Ba2ScNpSe6 (P21/c, No. 14) | r2SCAN+rVV10 | unsigned on-site spin magnetic moment (Np, w/ SOC): 2.35 μ_B
BaPbMnS3 (Cmcm, No. 63) | r2SCAN+rVV10 | valence-band separation E_v1 − E_v2 within the VBM spin channel: 0.10 eV
C9H15NO7S (P1) | r2SCAN+rVV10 | calculated bandgap energy: 5.7 eV
ZrS2Cl2 (C2/m, No. 12) | r2SCAN+rVV10 shifted to the HSE06 gap | refractive index at 589 nm at 36° to the c axis: 2.30 | RI at 589 nm (vibration direction 14° from a): 2.38 | refractive index for 589 nm light polarised parallel to the b-axis: 2.40
YTe (P-6m2, No. 187) | r2SCAN+rVV10 | plasma energy: 2.46 eV | √⟨v_F²⟩: 4.87 ×10⁵ m/s | ρ·λ: 41.0 ×10⁻¹⁶ Ω m² | lowest free-carrier plasma energy: 2.36 eV | maximum plasma frequency: 2.64 eV | figure of merit ρλ along the optimal transport axis: 35.1 ×10⁻¹⁶ Ω m²
Mg2AgSn2 (Cmmm, No. 65) | r2SCAN | average atomic basin volume of magnesium from Bader analysis: 6.9 Å^3 | average atomic basin volume of silver from Bader analysis: 32.4 Å^3 | average atomic basin volume of tin from Bader analysis: 32.6 Å^3
Ti3MoCo2 (P4/mmm, No. 123) | r2SCAN | wavelength of the dip in R(λ): 550 nm | reflectivity at the dip: 54 %
NiIrVS4 (Imma, No. 74) | r2SCAN | Ni atomic magnetic moment μ(Ni): -0.97 μ_B | V atomic magnetic moment μ(V): 1.57 μ_B
NaTlCaO3 (P21/m, No. 11) | r2SCAN shifted to the HSE06 gap | refractive index at 589 nm at 17° to the c axis: 2.13 | refractive index for 589 nm light polarised parallel to the b-axis: 2.19 | RI at 589 nm (vibration direction 17° from a): 2.23
AgSnGe2Se4 (Fmm2, No. 42) | r2SCAN | CIELAB lightness L*: 76 | CIELAB red-green coordinate a*: 2 | b*: -4 | CIELAB chroma C*: 4
Ir3Zn2 (R-3m) | r2SCAN | distance between the nearest iridium and zinc atoms: 2.64 Å
CaIr2Ge4 (Pnma, No. 62) | r2SCAN | volume per atom: 17 A^3/atom
Na4ZnMnO6 (C2) | r2SCAN+U | total magnetic moment per atom: 0.4 μ_B/atom
Sr3PbNiO6 (R-3c, No. 167) | HSE06 | highest Ni on-site moment magnitude within atom-centered spheres: 1.68 μ_B
Y2ScTe4 (C2/m) | r2SCAN+rVV10 | V_zz(Y): -2.60 ×10²¹ V/m² | Y-site field-gradient asymmetry parameter: 0.01 | V_zz(Sc): -2.72 ×10²¹ V/m² | Sc-site field-gradient asymmetry parameter: 0.52 | Sc NQCC (absolute value): 14.5 MHz | position of the highest-frequency peak in the scandium NQR spectrum: 3.01 MHz
C16H12FeN6S4 (P21/c, No. 14) | r2SCAN+rVV10 | volume scaling exponent of the magnetic moment: 0.37 | bulk modulus B: 13.1 GPa
Ca6Pd5Cu (Immm, No. 71) | r2SCAN | Im ε_inter at ħω = 0.5 eV: 20 | Im ε_inter at ħω = 0.75 eV: 38 | Im ε_inter at ħω = 1 eV: 61 | Im ε_inter at ħω = 1.25 eV: 43 | Im ε_inter at ħω = 1.5 eV: 20 | Im ε_inter at ħω = 2 eV: 7.0
YPd5Sn2 (Immm, No. 71) | r2SCAN | Im ε_inter at ħω = 0.5 eV: 69 | Im ε_inter at ħω = 0.75 eV: 40 | Im ε_inter at ħω = 1 eV: 36 | Im ε_inter at ħω = 1.25 eV: 23 | Im ε_inter at ħω = 1.5 eV: 16 | Im ε_inter at ħω = 2 eV: 17
K3ErSi2O7 (P63/mcm, No. 193) | r2SCAN | electron effective mass m*: 0.58 m0
Ba2Au6Si3 (P-62m, No. 189) | r2SCAN | bulk modulus: 76 GPa
Na2CuP2O7 (P21/c, No. 14) | r2SCAN | valence band effective density of states N_v at 300 K: 1.5e+21 per cm³ | valence-band separation E_v1 − E_v2 within the VBM spin channel: 0.00 eV | ΔE to VB top of opposite spin: 0.04 eV
NaSr2AlP3 (C2/m, No. 12) | r2SCAN shifted to the HSE06 gap | refractive index for 589 nm light polarised parallel to the b-axis: 2.91 | refractive index at 589 nm at 13° to the c axis: 2.93 | RI at 589 nm (vibration direction 30° from a): 3.15
CsSmZnTe3 (Cmcm, No. 63) | r2SCAN+rVV10 | ⟨q_Bader⟩(Cs): 0.79 e | ⟨q_Bader⟩(Sm): 1.77 e | ⟨q_Bader⟩(Zn): 0.53 e | ⟨q_Bader⟩(Te): -1.03 e
Y2Ni2B2CN (P4mm, No. 99) | r2SCAN | N_4d(E_F) of Y in states/(eV·Y atom): 0.41 | N_3d(E_F) of Ni in states/(eV·Ni atom): 0.58 | N_2p(E_F) of B in states/(eV·B atom): 0.22 | N_2p(E_F) of C in states/(eV·C atom): 0.17 | N_2p(E_F) of N in states/(eV·N atom): 0.10
KUBr6 (C2/m, No. 12) | r2SCAN+rVV10 | E_form: -1.6 eV atom⁻¹
Ca2SnP (Cmcm, No. 63) | r2SCAN+rVV10 | average interband ε₂ between 800 and 2500 nm: 10
VCrB3 (Cmcm, No. 63) | r2SCAN (remark: metallic, and in good metals electrons carry most of the heat) | K/μ: 1.15 | compressional wave velocity: 10.1 km/s | S-wave velocity V_S: 6.41 km/s | average sound velocity: 7.05 km/s | Debye temperature: 1040 K | minimum lattice contribution to the thermal conductivity: 3.1 W m-1 K-1
Rh2AuGa (P4/mmm, No. 123) | r2SCAN | Rh 4d PDOS per atom integrated over occupied states: 8.4 | DOS-weighted average of E − E_F over occupied Rh 4d states: -2.17 eV | Au 5d PDOS per atom integrated over occupied states: 9.7 | DOS-weighted average of E − E_F over occupied Au 5d states: -4.09 eV | Ga 4s PDOS per atom integrated over occupied states: 1.0 | DOS-weighted average of E − E_F over occupied Ga 4s states: -7.45 eV
ordered Rb0.5K1.5Te (P-4m2, No. 115) | r2SCAN+rVV10 | distance between the nearest potassium and tellurium atoms: 3.53 Å | distance between the nearest rubidium and tellurium atoms: 3.59 Å
NiAu3Zn6 (P21/m) | r2SCAN | N_3d(E_F) of Ni in states/(eV·Ni atom): 0.60 | N_5d(E_F) of Au in states/(eV·Au atom): 0.066 | N_3d(E_F) of Zn in states/(eV·Zn atom): 0.006
BaSeS (Cccm, No. 66) | r2SCAN+rVV10 | b-axis hole effective mass: 0.42 m0 | m*_h,a: 1.1 m0 | hole eff. mass (c direction): 1.3 m0
Sr2PdPt2 (C2/c, No. 15) | r2SCAN | volume per atom: 23 A^3/atom